Computed values

AgRh4La2Sb3 (P-4m2); DFT (r2SCAN); absorption of a small sphere in water (400 to 700 nm) 17 μm²/μm³; absorption of a small sphere in water (700 to 1350 nm) 6.4 μm²/μm³
BiPdMg2 (Pmma); DFT (r2SCAN); absorption of a small sphere in water (400 to 700 nm) 20 μm²/μm³; absorption of a small sphere in water (700 to 1350 nm) 3.7 μm²/μm³
Pt2PTe2 (P63/mmc); r²SCAN+rVV10; absorption of a small sphere in water (400 to 700 nm) 17 μm²/μm³; absorption of a small sphere in water (700 to 1350 nm) 5.2 μm²/μm³
SnZn2Rh4Fe (P4/mmm); DFT (r2SCAN); absorption of a small sphere in water (400 to 700 nm) 12 μm²/μm³; absorption of a small sphere in water (700 to 1350 nm) 4.8 μm²/μm³
Sn4AuRh3La2 (P-4m2); DFT (r2SCAN); absorption of a small sphere in water (400 to 700 nm) 23 μm²/μm³; absorption of a small sphere in water (700 to 1350 nm) 7.9 μm²/μm³
Ba3Ag4In4 (C2/m); DFT (r2SCAN); absorption of a small sphere in water (400 to 700 nm) 32 μm²/μm³; absorption of a small sphere in water (700 to 1350 nm) 6.1 μm²/μm³
Ni4DyB (P6/mmm); DFT (r2SCAN); absorption of a small sphere in water (400 to 700 nm) 16 μm²/μm³; absorption of a small sphere in water (700 to 1350 nm) 4.4 μm²/μm³
In3SbS2 (Pmn21); r²SCAN+rVV10; absorption of a small sphere in water (400 to 700 nm) 16 μm²/μm³; absorption of a small sphere in water (700 to 1350 nm) 10 μm²/μm³
IrFeTiHf (F-43m); DFT (r2SCAN); absorption of a small sphere in water (400 to 700 nm) 13 μm²/μm³; absorption of a small sphere in water (700 to 1350 nm) 4.3 μm²/μm³
SnPd2Mg (P4/mmm); DFT (r2SCAN); absorption of a small sphere in water (400 to 700 nm) 30 μm²/μm³; absorption of a small sphere in water (700 to 1350 nm) 4.0 μm²/μm³
Ga3Ag3La (P21/m); DFT (r2SCAN); absorption of a small sphere in water (400 to 700 nm) 16 μm²/μm³; absorption of a small sphere in water (700 to 1350 nm) 4.9 μm²/μm³
MgScGe2 (P4/mmm); DFT (r2SCAN); absorption of a small sphere in water (400 to 700 nm) 16 μm²/μm³; absorption of a small sphere in water (700 to 1350 nm) 3.8 μm²/μm³
rock-salt EuS; r²SCAN+rVV10; absorption of a small sphere in water (400 to 700 nm) 9.4 μm²/μm³; absorption of a small sphere in water (700 to 1350 nm) 13 μm²/μm³
CoCa2 (I4/mmm); DFT (r2SCAN); absorption of a small sphere in water (400 to 700 nm) 28 μm²/μm³; absorption of a small sphere in water (700 to 1350 nm) 5.7 μm²/μm³
RhLiP (P4/nmm); DFT (r2SCAN); absorption of a small sphere in water (400 to 700 nm) 14 μm²/μm³; absorption of a small sphere in water (700 to 1350 nm) 12 μm²/μm³
SnPdGd (Pnma); DFT (r2SCAN); absorption of a small sphere in water (400 to 700 nm) 18 μm²/μm³; absorption of a small sphere in water (700 to 1350 nm) 7.1 μm²/μm³